Formula & Case & Functional & Result \\
\hline
gaseous GeCl2(OiPr)⁻ & singlet, anion of: dichloro(isopropoxo)germanium & ωB97X-D3(BJ) & Ge-Cl distance (center to ligand) 2.336 Å; Ge-O distance 1.824 Å; Cl-Ge-Cl angle 95 degrees; Cl-Ge-O angle 97 degrees \\
gaseous GeCl3(NiPr2)⁺ & doublet, cation of: trichloro(diisopropylamino)germane & ωB97X-D3(BJ) & Ge-Cl distance (center to ligand) 2.092 Å; Ge-N distance 1.928 Å; smallest Cl-Ge-Cl angle 112 degrees; largest Cl-Ge-Cl angle 114 degrees; smallest Cl-Ge-N angle 102 degrees; largest Cl-Ge-N angle 114 degrees \\
gaseous GeCl2(NHMe2) & - & PBE0-D3(BJ) & Ge-Cl distance (centre to ligand) 2.251 Å; Ge-N distance (centre to ligand) 2.164 Å; intrinsic atomic orbital charge on the central Ge 0.51 e; Bader charge on the central Ge 1.11 e \\
gaseous GeCl4(CO) & - & PBE0-D3(BJ) & Ge-Cl distance (centre to ligand) 2.115 Å; Ge-C distance (centre to ligand) 3.814 Å; intrinsic atomic orbital charge on the central Ge 1.03 e; Bader charge on the central Ge 1.99 e \\
the product complex of the gas-phase ligand exchange GeCl4 + Al(C2H5)3 → GeCl3CH2CH3 + Al(C2H5)2Cl & singlet & ωB97X-D3(BJ) & Ge-Cl distance (bond that the reaction breaks) 3.52 Å; Ge-Cl Mayer bond order (bond that the reaction breaks) 0.06; Al-C distance (bond that the reaction breaks) 4.51 Å; Al-C Mayer bond order (bond that the reaction breaks) 0.00; Ge-C distance (bond that the reaction forms) 1.92 Å; Ge-C Mayer bond order (bond that the reaction forms) 1.06 \\
reaction of GeH4 with HCl to form GeH3Cl and H2 in the gas phase & - & ωB97X-D3(BJ) & Ge-Cl distance (new bond in the first product) 2.15 Å; Ge-Cl Mayer bond order (new bond in the first product) 1.01; Hirshfeld charge on the Ge in the first product 0.33 e; H-H distance (new bond in the second product) 0.76 Å; H-H Mayer bond order (new bond in the second product) 1.00 \\
gaseous GeCl(NH2)2 & name: diamidochlorogermanium & ωB97X-D3(BJ) & Ge-Cl distance 2.187 Å; Ge-N distance (center to ligand) 1.831 Å; smallest Cl-Ge-N angle 103 degrees; largest Cl-Ge-N angle 114 degrees; N-Ge-N angle 104 degrees \\
GeCl4 + SiH2Cl2 → GeHCl3 + SiHCl3 TS (ligand exchange, gas phase) & singlet path & ωB97X-D3(BJ) & Ge-Cl distance (breaking bond) 2.34 Å; Ge-Cl Mayer bond order (breaking bond) 0.58; Si-H distance (breaking bond) 1.65 Å; Si-H Mayer bond order (breaking bond) 0.47; Ge-H distance (forming bond) 1.71 Å; Ge-H Mayer bond order (forming bond) 0.45 \\